Calculated properties

amorphous-phase Hf41Si11N48, without spin, neighbours within 0.45 Å of the summed covalent radii
functional: r2SCAN meta-GGA
remark: a learned potential made the glass
mean Hf-Hf bond length: 3.41 Å
average Hf–N bond length: 2.21 Å
average Hf–Si bond length: 2.90 Å
average N–Si bond length: 1.78 Å
mean Si-Si bond length: 2.43 Å